Computed values

formula, symmetry, method, result
Rb₄U₃SnO₁₂, "Im3̄m, no. 229", r²SCAN, volume 16.7 Å³/atom
AgNi₂AsO₆, "R3, no. 146", r²SCAN+U, linear pressure coefficient of E_g 2.4 meV/GPa; theoretical ∂E_g/∂(ln V) -0.43 eV; theoretical V(∂E_g^dir/∂V) -0.48 eV; d(log moment)/d(log volume) 0.17; K 179 GPa
RbCuHfSe2S, Cmcm, r²SCAN, "electron DOS effective mass 1.7 mₑ; effective DOS N_c (T = 300 K) 5.5e+19 cm⁻³; energy separation to the next conduction band 0.00 eV; m_h 0.59 mₑ; m*_DOS,h 1.1 mₑ; valence band effective density of states N_v at 300 K 2.8e+19 cm⁻³"
Ca₃(SeO₄)(TeO₃)₂, "P2₁, no. 4", r²SCAN+SOC, valence-band spin splitting 0.00 meV; SOC-induced conduction-band spin splitting 7 meV
MgZrTeO₆, "P3̄1c, no. 163", HSE06, theoretical band-gap energy 4.75 eV
Na₃Sr₇Pt₂, "Cmmm, no. 65", r²SCAN, spectral reflectance R(λ) at 450 nm 48 %; spectral reflectance R(λ) at 550 nm 65 %; spectral reflectance R(λ) at 633 nm 70 %; spectral reflectance R(λ) at 650 nm 70 %
La2Pt4AuP3, P-4m2, r²SCAN, spectral reflectance R(λ) at 450 nm 47 %; spectral reflectance R(λ) at 550 nm 47 %; spectral reflectance R(λ) at 633 nm 43 %; spectral reflectance R(λ) at 650 nm 42 %
Ti₂PtAl, "Immm, no. 71", r²SCAN, Drude plasma energy ħΩ_p 4.70 eV; RMS Fermi velocity 4.55 ×10⁵ m/s; ρ_0λ product 10.9 ×10⁻¹⁶ Ω m²; lowest Drude plasma frequency 3.54 eV; maximum Drude plasma frequency 5.80 eV; ρ × λ (best axis) 7.08 ×10⁻¹⁶ Ω m²
InSn₃, "I4/mmm, no. 139", r²SCAN, elastic tensor component C11 61.5 GPa; elastic tensor component C12 44.6 GPa; elastic tensor component C13 44.3 GPa; elastic tensor component C33 50.5 GPa; elastic tensor component C44 15.5 GPa; elastic tensor component C66 4.9 GPa
Sc₅In₂Si₂, "Cmce, no. 64", r²SCAN, Sc-3d N(E_F) per eV per Sc atom 1.12; In-5s N(E_F) per eV per In atom 0.043; In-5p N(E_F) per eV per In atom 0.59; Si-3p N(E_F) per eV per Si atom 0.12
Zr₅Ti₅Sn₆, "Amm2, no. 38", r²SCAN, volume 20.6 Å³/atom
Zr₂Pd₂GaBi, "I4̄2d, no. 122", r²SCAN, "electron DOS effective mass 0.88 mₑ; effective DOS N_c (T = 300 K) 2.1e+19 cm⁻³; energy separation to the next conduction band 0.00 eV; m_h 0.94 mₑ; m*_DOS,h 2.7 mₑ; valence band effective density of states N_v at 300 K 1.1e+20 cm⁻³"
Ca6RhCu2, P21/c, r²SCAN, d_NN(Ca–Rh) 2.72 Å; d_NN(Ca–Cu) 2.95 Å
Na₂VO(P₂O₇), "P2₁/c, no. 14", r²SCAN+U, valence band edge splitting ΔE_v between spin channels 0.13 eV; opposite-spin conduction band edge above the CBM 0.02 eV
TlMnZrTe3, Cmcm, r²SCAN+rVV10, magnetic moment per atom 0.67 μ_B/atom
MgFeRh, P4/nmm, r²SCAN, L* value 79; CIE 1976 a* coordinate 2; yellowness (b*) 0.00; CIELAB chroma C* 2